MgHg2SSe2 in Immm; r²SCAN; crystallographic density Dx 7.716 g/cm3; a-axis lattice constant 3.994 Å; cell parameter along the c axis 12.14 Å; average nearest-neighbor distance at the 6-coordinate Hg site 2.838 Å
scheelite-type HfSiO4 in I41/a; r²SCAN; crystallographic density Dx 7.712 g/cm3; mean nearest-neighbour distance 1.730 Å; a-axis lattice constant 4.720 Å; cell parameter along the c axis 10.46 Å; average nearest-neighbor distance at the 8-coordinate Hf site 2.194 Å [experiment: density = 7.76 g/cm³ (scheelite type), a = 4.719, c = 10.433 Å (scheelite type)]
Sc2MnRu3Si4 in C222; r²SCAN; crystallographic density Dx 5.966 g/cm3; mean nearest-neighbour distance 2.479 Å; a-axis lattice constant 5.669 Å; b lattice parameter 9.707 Å; cell parameter along the c axis 5.669 Å; average distance from Mn to its 4 nearest neighbors 2.398 Å
Ga3ScO6 in R-3; r²SCAN; crystallographic density Dx 5.532 g/cm3; mean nearest-neighbour distance 1.931 Å; a-axis lattice constant 8.520 Å; cell parameter along the c axis 10.03 Å; average nearest-neighbor distance at the 6-coordinate Ga site 2.039 Å
In2AlGaNSb3 in Pmm2; r²SCAN; crystallographic density Dx 5.547 g/cm3; mean nearest-neighbour distance 2.414 Å; a-axis lattice constant 4.167 Å; b lattice parameter 8.633 Å; cell parameter along the c axis 5.872 Å; average distance from Al to its 2 nearest neighbors 2.623 Å
Zr2MoIn in P4/mmm; GGA-PBEsol; crystallographic density Dx 8.240 g/cm3; mean nearest-neighbour distance 2.909 Å; a-axis lattice constant 3.442 Å; cell parameter along the c axis 6.690 Å; average nearest-neighbor distance at the 8-coordinate Mo site 2.863 Å
ZnS in R-3m; r2SCAN+D3(BJ); crystallographic density Dx 4.050 g/cm3; mean nearest-neighbour distance 2.296 Å; average distance from S to its 4 nearest neighbors 2.360 Å [experiment: ZnS (phase not stated): density = 3980 kg/m³ (298 K)]
Ra2LaPO6 in Fm-3m; GGA-PBEsol; crystallographic density Dx 8.451 g/cm3; mean nearest-neighbour distance 2.054 Å; a-axis lattice constant 8.263 Å; average nearest-neighbor distance at the 6-coordinate P site 1.756 Å
BaScMg2In2 in P-3m1; r²SCAN; crystallographic density Dx 4.395 g/cm3; mean nearest-neighbour distance 3.061 Å; a-axis lattice constant 4.925 Å; cell parameter along the c axis 8.285 Å; average nearest-neighbor distance at the 12-coordinate Sc site 3.235 Å
LaAu4In in F-43m; r²SCAN; crystallographic density Dx 13.57 g/cm3; mean nearest-neighbour distance 2.979 Å; a-axis lattice constant 7.988 Å; average nearest-neighbor distance at the 6-coordinate Au site 2.824 Å
Y3Si2 in R-3m; r2SCAN+D3(BJ); crystallographic density Dx 3.652 g/cm3; mean nearest-neighbour distance 2.820 Å; a-axis lattice constant 4.155 Å; cell parameter along the c axis 29.46 Å; average nearest-neighbor distance at the 6-coordinate Si site 2.866 Å
HfTiSi in I4/mmm; r²SCAN; crystallographic density Dx 8.251 g/cm3; mean nearest-neighbour distance 2.689 Å; a-axis lattice constant 3.746 Å; cell parameter along the c axis 14.60 Å; average nearest-neighbor distance at the 5-coordinate Hf site 2.745 Å